Computed values

Within transition-state theory on r2SCAN+rVV10, the reaction Hf(NMe2)4 → HfC8H24N4(H)* (in which the surface's O-H bond parts, with what it took from the surface in brackets; Hf(NMe2)4 = tetrakis(dimethylamido)hafnium) at a full inhibitor layer of isopropanol (bound by iPrOH + OH* → C3H7O* + H2O; 5.0 per nm²), less one molecule per cell, on amorphous HfO₂ with 6.7 OH/nm² (1.19 nm² cell, gas at 10 Pa) (remark: not checked against measurements; one patch of a glass that a learned potential made; the product can fall back, so it assumes a further step that takes 1 s; with estimated vibrations) is found to have a log10 of the net rate per site in s⁻¹ at 150 °C, ignoring competing reactions of -24.7, a log10 of the net rate per site in s⁻¹ at 250 °C, ignoring competing reactions of -24.0 and a log10 of the net rate per site in s⁻¹ at 350 °C, ignoring competing reactions of -23.4.